Computed values

With DFT-PBEsol, we obtain for Cu₂GeTe₃ (Cm) a cell volume per atom of 26.2 Å³/atom. Calculations on SnSrBaS₄ (P2₁/m) with DFT-r2SCAN yield a cell volume per atom of 28.8 Å³/atom. With DFT-PBEsol, we obtain for Al₈Pt₃NiRu₄ (I4/mmm) a cell volume per atom of 13.3 Å³/atom. Calculations on Ti3AuAl2 (P4/mmm) with MACE-MPA-0 (machine-learned potential) yield a cell volume per atom of 16.5 Å³/atom. With DFT-PBEsol, we obtain for Ni₃PdCo₃ (I4mm) a cell volume per atom of 11.1 Å³/atom. Calculations on Ir7NiSn4 (C2/m) with SevenNet-l3i5 (machine-learned potential) yield a cell volume per atom of 16.3 Å³/atom. Calculations on Ti₃S₅Te (P31m) with rev-vdW-DF2 yield a cell volume per atom of 20.4 Å³/atom. With DFT-PBEsol, we obtain for MgLaAu2Zn2 (P-3m1) a cell volume per atom of 19.9 Å³/atom. Calculations on Ga₂Mn₂Sc₂C (C2/m) with DFT-PBEsol yield a cell volume per atom of 14.1 Å³/atom. With DFT-HSE06, we obtain for Sn₃K₂Te₅ (C2/m) a cell volume per atom of 38.0 Å³/atom. With PET-OMAD-S (machine-learned potential), we obtain for Au₂Ba₈P (C2/m) a cell volume per atom of 47.2 Å³/atom. Calculations on In₂CoNi₂ (P3̄m1) with DFT-r2SCAN yield a cell volume per atom of 15.9 Å³/atom.